Simulation summary

Y2ScAlN4 in C2/m was studied in DFT (PBEsol), where its minimum first-shell distance around Y equals 2.338 angstrom and its maximum first-shell Y–neighbour separation r_max equals 2.381 angstrom.
X2-Y2SiO5 in C2/c was studied in r2SCAN meta-GGA, where its minimum first-shell distance around Y equals 2.208 angstrom and its maximum first-shell Y–neighbour separation r_max equals 2.619 angstrom.
monoclinic Pb2YNbO6 in C2/m, #12 was studied in HSE06 hybrid DFT, where its minimum first-shell distance around Y equals 2.245 angstrom and its maximum first-shell Y–neighbour separation r_max equals 2.256 angstrom.
Pu2C3-type diyttrium tricarbide (-2% strain applied along the [110] axis) was studied in r2SCAN meta-GGA (remark: doubtful: the cells may differ in a second way, such as a distortion that only some of them made, so their differences needn't come from the stated change), where its minimum first-shell distance around Y equals 2.458 angstrom.
Within r2SCAN meta-GGA, monoclinic yttrium(III) oxide in C2/m, #12 is found to have a minimum first-shell distance around Y of 2.186 angstrom and a maximum first-shell Y–neighbour separation r_max of 2.710 angstrom.
Within r2SCAN meta-GGA, Y4SiO8 in C2/m is found to have a minimum first-shell distance around Y of 2.127 angstrom and a maximum first-shell Y–neighbour separation r_max of 2.523 angstrom.
Within DFT (PBEsol), tetragonal YFeB in P4/nmm, #129 (+2% (001) biaxial strain) (remark: doubtful) is found to have a minimum first-shell distance around Y of 2.826 angstrom and a maximum first-shell Y–neighbour separation r_max of 2.848 angstrom.
Within r2SCAN meta-GGA, monoclinic Y6AsP4Bi in C2/m, #12 is found to have a minimum first-shell distance around Y of 2.793 angstrom and a maximum first-shell Y–neighbour separation r_max of 3.041 angstrom.
Y5Nb2O12 in C2/m was studied in r2SCAN meta-GGA, where its minimum first-shell distance around Y equals 2.258 angstrom and its maximum first-shell Y–neighbour separation r_max equals 2.454 angstrom.